Computed values

r2SCAN-L run on Sr3CaAl8 (Cm, No. 8), V_Sr (q = 0) center (next to 12 Al, 3 Ca and 1 Sr), 36-atom host supercell, chemical potentials taken from the elemental phases (remark: doubtful: it includes the strain energy of another functional's geometry) finished: defect formation energy = 1.79 eV
LDA run on CsPSSe2(1 1 0) surface (Immm, No. 71), 17.0 Å thick layer finished: electron affinity (EA) = 3.47 eV
PET-OMat-S (machine-learned potential) run on Sc8Si4Te3Se (R-3m) finished: volume = 22.6 A^3/atom
rev-vdW-DF2 run on Ca2PtAu(0 1 0) surface (Amm2, No. 38), 7.8 Å thick layer finished: computed energy gap = 0.00 eV
AM05 run on C40 niobium digermanide, Ti_Nb center, 1 out of 9 finished: DOS within ~0.4 eV of E_F = 0.350 states/eV per atom
r2SCAN run on Mn4AlFeCo2C8 (C2, No. 5) (remark: doubtful) finished: formation energy = 0.47 eV per atom
PBEsol run on ZrTa2Al4 (I4/mmm), (101) surface, 4.2 Å film finished: surface energy γ = 2.04 J m-2
HSE06 run on VPd11(0 1 0) surface (Cmmm, No. 65), 11.6 Å thick layer (remark: doubtful: it includes the strain energy of another functional's geometry) finished: surface energy γ = 1.47 J m-2